the reaction CCHCH(O)CHC* → CCHCHO* + CHC* on Ir(111) by r2SCAN+rVV10//rev-vdW-DF2 (remark: the same calculation in rev-vdW-DF2 missed its lab check) -> activation barrier from the adsorbed reactant 0.90 eV
reaction Ru(EtCp)(dmpd)* → Ru(CH3C(CH)CHC(CH2)CH3)(EtCp)* + H* on Ru(0001) precovered with 1.3 dmpd per nm², 1.59 nm² cell, dmpd: 2,4-dimethylpentadienyl by r2SCAN+rVV10//rev-vdW-DF2 (remark: the same calculation in rev-vdW-DF2 missed its lab check on clean surfaces' barriers) -> activation barrier from the adsorbed reactant 0.59 eV
reaction Mo((CH3)3CN)2(N(CH3)2)2* → Mo(CH3C(CH2)(CH3)N)((CH3)3CN)(N(CH3)2)2* + H* on Mo(110) precovered with 14.3 Zn per nm², 1.75 nm² of surface per periodic cell by RPBE//rev-vdW-DF2 (remark: the reactant is unbound in this method, so this means little) -> activation barrier from the adsorbed reactant 2.22 eV
reaction Rh(hfac)(CO)2* → Rh(hfac)(CO)* + CO* on Rh(211), hfac: hexafluoroacetylacetonate by RPBE//rev-vdW-DF2 -> activation barrier from the adsorbed reactant 0.45 eV, energy of the transition state relative to the gas-phase reactant -0.91 eV